{"compound": "triclinic Co3 Ge3 Mo1 Si1", "space_group": "No. 1", "method": "WC", "remark": "doubtful: it includes the strain energy of another functional's geometry", "ΔE_mix vs. R3 MoCo₃Si₄ and R3 MoCo₃Ge₄ [meV per atom]": 9.961}